First-principles data

aqueous cleavage of the In-O bond of In(OH)2(H2O)-OZn(OH)(H2O)2 (a cluster model of an oxide of In, Ga, Zn or Sn, such as IGZO or ITO) by oxalic acid, microsolvated by 3 extra waters, 1 mol/L etchant, metal binds the entering ligand first by ωB97M-V/SMD//B3LYP-D4 (remark: this method missed its lab check; includes the metal's uptake of water; the metal may hold too few waters; forms with a further bridge, which can be much lower, were left out) → electronic energy of the second transition state relative to the separated reactants (In-O forms) -163.5 kJ/mol, electronic energy of the third transition state relative to the separated reactants (In-O breaks and H transfer) -135.1 kJ/mol
the aqueous cleavage of the Si-Cl bond of Si(SiH3)3-Cl (a cluster model of silicon after a halogen's etch) by F⁻, 4 further explicit waters, etchant at 1 mol/L, associative path by ωB97M-V/SMD//B3LYP-D4 (remark: this method missed its lab check; no saddle was found, so a constrained structure stands in for it) → electronic energy of the second transition state relative to the separated reactants (Si-Cl breaks) -95.3 kJ/mol
the aqueous cleavage of the Ge-Ge bond of GeH(GeH3)2-GeH3 (a cluster model of germanium) by HF2⁻ with NH4⁺, 3 further explicit waters, etchant at 1 mol/L, its parts already together, direct path with no adduct by ωB97M-V/SMD//B3LYP-D4 (remark: this method missed its lab check; the vibrations don't confirm a saddle) → electronic energy of the second transition state relative to the separated reactants (H transfer) 103.2 kJ/mol
Si–Ge bond cleavage in SiH2(GeH3)-GeH3 (a cluster model of SiGe) by HF2⁻ in aqueous solution, 2 added explicit waters, c(etchant) = 1 mol/L, along the associative path by ωB97M-V/SMD//B3LYP-D4 (remark: this method missed its lab check; no saddle was found, so a constrained structure stands in for it) → electronic energy of the second transition state relative to the separated reactants (Si-Ge breaks) 30.8 kJ/mol